Calculated properties

Q: What does harmonic transition-state theory on r²SCAN+rVV10//rev-vdW-DF2 give for the reaction O2* → 2 O* on Ru(0001) precovered with 9.8 CO per nm² (1.02 nm² cell) (remark: the same calculation in rev-vdW-DF2 missed its lab check on clean surfaces' barriers; any barrier to entering the layer is left out)?
A: The base-10 logarithm of the reaction probability per incident gas molecule at 300 °C, if not blocked by the layer is 0.0.

Task: estimate the harmonic transition-state theory on rev-vdW-DF2 result for the H-elimination step Mo((CH3)3CN)2(N(CH3)2)2* → Mo(CH3C(CH2)(CH3)N)((CH3)3CN)(N(CH3)2)2* + H* on an Mo(321) surface carrying 16.2 B atoms nm⁻² (surface cell area 1.67 nm²) (remark: this method missed its lab check on clean surfaces' barriers; the barrier may be far too high, as the path may not begin at the reactant's lowest pose; may be too fast, as any rise to the separated fragments isn't counted).
Answer: log10 of the reactive sticking coefficient at 300 °C 0.0

Q: What does harmonic transition-state theory on optB88-vdW//rev-vdW-DF2 give for the reaction Ir(cod)(Cp)* → Ir(cyclo[CCHCHCHCH])(cod)* + H* on Ir(211) precovered with 5.5 H per nm² (1.82 nm² cell, cod: 1,5-cyclooctadiene) (remark: the same calculation in rev-vdW-DF2 missed its lab check on clean surfaces' barriers; the barrier may be far too high, as the path may not begin at the reactant's lowest pose; may be too fast, as any rise to the separated fragments isn't counted)?
A: The base-10 logarithm of the reaction probability per incident gas molecule at 300 °C, if not blocked by the layer is 0.0.

Task: estimate the harmonic transition-state theory on RPBE//rev-vdW-DF2 result for MoO2Br2* → MoO2Br* + Br* on Si-terminated tetragonal MoSi2(112) with 16.9 preadsorbed Si atoms/nm² (surface cell area 1.24 nm²) (remark: the layer has a lower arrangement that the search missed; the surface itself rearranges; counts from the reactant's rearranged layer; the top may be too high, as its layer is in a higher form than the reactant's; may be too fast, as any rise to the separated fragments isn't counted).
Answer: log10 of the reactive sticking coefficient at 300 °C 0.0

Task: estimate the harmonic transition-state theory on RPBE//rev-vdW-DF2 result for the reaction (CH3)2NNH2* → CH3N(CH2)NH2* + H* on Rh(111) precovered with 1.9 (MeCp) per nm² (1.57 nm² cell) (remark: any barrier to entering the layer is left out; may be too fast, as any rise to the separated fragments isn't counted).
Answer: base-10 logarithm of the reaction probability per incident gas molecule at 300 °C, if not blocked by the layer -13.7

Task: estimate the harmonic transition-state theory on r²SCAN+rVV10//rev-vdW-DF2 result for SiH2Cl2* → SiHCl2* + H* on Si-terminated tetragonal WSi2(112) with 14.5 preadsorbed Si atoms/nm² (surface cell area 1.24 nm²) (remark: the same calculation in rev-vdW-DF2 missed its lab check on clean surfaces' barriers; the surface itself rearranges; the layer rearranges into a lower form than its reference; the search may have missed a lower arrangement of the layer).
Answer: log10 of the reactive sticking coefficient at 300 °C -1.8

Q: What does harmonic transition-state theory on r²SCAN+rVV10//rev-vdW-DF2 give for H loss from adsorbed SiH2Cl2 to give SiHCl2* and H* on the Ni/Si termination of NiSi(111) after preadsorption of 8.6 CO/nm² (surface cell area 1.16 nm²) (remark: the same calculation in rev-vdW-DF2 missed its lab check on clean surfaces' barriers; the barrier may be too high, as the path starts above the reactants' lowest state)?
A: The base-10 logarithm of the reaction probability per incident gas molecule at 300 °C, if not blocked by the layer is -13.4.

Task: estimate the harmonic transition-state theory on RPBE//rev-vdW-DF2 result for the reaction Ru(chd)(CO)3* → Ru(CO)3* + chd* on Al-terminated RuAl(100) precovered with 4.3 C2H5 per nm² (1.61 nm² cell, chd: 1,3-cyclohexadiene) (remark: any barrier to entering the layer is left out; may be too fast, as any rise to the separated fragments isn't counted).
Answer: base-10 logarithm of the reaction probability per incident gas molecule at 300 °C, if not blocked by the layer -29.4

Q: What does harmonic transition-state theory on r²SCAN+rVV10//rev-vdW-DF2 give for Si3H8* → SiH3SiHSiH3* + H* on NiSi2(111), Si-terminated, 5.2 CH2CHCH2 nm⁻² precoverage (surface cell area 1.15 nm²) (remark: the same calculation in rev-vdW-DF2 missed its lab check on clean surfaces' barriers; the layer has a lower arrangement that the search missed; the surface itself rearranges; the layer rearranges into a lower form than its reference; the search may have missed a lower arrangement of the layer; the barrier may be too low, as DFT didn't follow the whole path)?
A: The base-10 logarithm of the reaction probability per incident gas molecule at 300 °C, if not blocked by the layer is -11.9.

Q: What does harmonic transition-state theory on RPBE//rev-vdW-DF2 give for H elimination from adsorbed SiH4 to adsorbed SiH3 on Si-terminated CoSi2(111) carrying 4.0 Cp/nm² (surface cell area 1.49 nm²) (remark: the layer has a lower arrangement that the search missed; the barrier may be too high, as the path starts above the reactants' lowest state; the saddle has no imaginary mode on a rigid slab; the layer rearranges into a higher form than its reference, and a lower one may exist; DFT didn't follow the whole path)?
A: The base-10 logarithm of the reaction probability per incident gas molecule at 300 °C, if not blocked by the layer is -14.9.

Q: What does harmonic transition-state theory on RPBE//rev-vdW-DF2 give for the reaction Pt(CH2CHCH2)2* → Pt(CH2CHCH2)* + CH2CHCH2* on Si-terminated PtSi(011) (axes b < a < c) precovered with 15.8 Si per nm² (surface cell area 1.58 nm²) (remark: the barrier may be far too high, as the path may not begin at the reactant's lowest pose; the surface itself rearranges; the search may have missed a lower arrangement of the layer; may be too fast, as any rise to the separated fragments isn't counted)?
A: The log10 of the reactive sticking coefficient at 300 °C is 0.0.